Compound & Functional & Result \\
\hline
ZnO(10$\bar{1}$0)/LaPt$_{5}$ interface & r²SCAN & interface energy 0.57 J/m² \\
CaAg on AlN(0001) & r²SCAN & interface energy 1.43 J/m² \\
Ti$_{3}$Al(0001)/NbIr(101) & r²SCAN+rVV10 & work of separation 5.11 J/m²; shortest distance across 2.57 Å; contact potential 0.02 eV \\
monolayer MoS$_{2}$ stacked on monolayer GaSe & HSE06 with r²SCAN's spin-orbit shift & calculated lower sheet's gap 2.983 eV; calculated upper sheet's gap 2.074 eV \\